Calculated properties

When a Pt substitutional on Ti in rutile (TiO2) is calculated with DD-RSH-CAM, the transition level above valence band (+2/+1) is 0.95 eV, the transition level below conduction band (+2/+1) is 3.12 eV, the transition level above valence band (+1/0) is 0.97 eV, the transition level below conduction band (+1/0) is 3.10 eV, the transition level above valence band (0/-1) is 3.12 eV and the transition level below conduction band (0/-1) is 0.95 eV.